compound & method & remark & association energy for neutral defects (isolated defects minus complex) [eV] \\
\hline
Ti-doped 2H-MoS$_{2}$ monolayer (free-standing) with Ti replacing Mo and a neighbouring adsorbed H atom & HSE06 & the same atoms are lower as another defect; not checked against measurements & 1.57 \\
Mn-doped 2H-WS$_{2}$ monolayer (free-standing) with Mn replacing W and a neighbouring adsorbed H atom & HSE06 & not checked against measurements & 1.83 \\